Calculated properties

Within PBE0-D3(BJ)/SMD//B3LYP-D4, the cleavage of the Si–H bond in the SiGe cluster model SiH(GeH₃)(OH)-H by aqueous F⁻ (3 further explicit waters, etchant at 1 mol/L, associative path) (remark: this method missed its lab check; no saddle was found, so a constrained structure stands in for it) is found to have a Gibbs energy of the first transition state relative to the separated reactants (Si-F forms, 25 °C) of 48.2 kJ/mol and a Gibbs energy of the second transition state relative to the separated reactants (Si-H breaks, 25 °C) of 80.5 kJ/mol. Within PBE0-D3(BJ)/SMD//B3LYP-D4, the cleavage of the Si-O bond in the HSQ model cluster SiH₂(OSiH₃)-OSiH₃ by aqueous F⁻ (3 further explicit waters, etchant at 1 mol/L, associative path) (remark: this method missed its lab check; no saddle was found, so a constrained structure stands in for it) is found to have a Gibbs energy of the first transition state relative to the separated reactants (Si-F forms, 25 °C) of 51.0 kJ/mol and a Gibbs energy of the second transition state relative to the separated reactants (Si-O breaks, 25 °C) of 67.0 kJ/mol. Within r²SCAN-D4/SMD//B3LYP-D4, F⁻ attack on the germanium model cluster GeH₂(GeH₃)-GeH₃ with Ge–Ge bond rupture in aqueous solution (1 further explicit water, etchant at 1 mol/L, direct path with no adduct) (remark: this method missed its lab check; no saddle was found, so a constrained structure stands in for it; in ωB97M-V/SMD it lies below a neighboring minimum, so is no barrier from that side; with so few waters the separated reactants lie too high, so the etchant seems too reactive) is found to have a Gibbs energy of the first transition state relative to the separated reactants (Ge-F forms and Ge-Ge breaks, 25 °C) of 96.3 kJ/mol. Within r²SCAN-D4/SMD//B3LYP-D4, hydrolytic cleavage of the Si-C linkage of SiF₃-C₂H₅ by H₃O⁺(aq) (cluster model, low-k film as deposited or plasma-treated) (3 further explicit waters, etchant at 1 mol/L, associative path) (remark: this method missed its lab check; in ωB97M-V/SMD it lies below a neighboring minimum, so is no barrier from that side; probably too high, as the hydronium must stay beside the bond) is found to have a Gibbs energy of the first transition state relative to the separated reactants (Si-O forms, 25 °C) of 65.7 kJ/mol.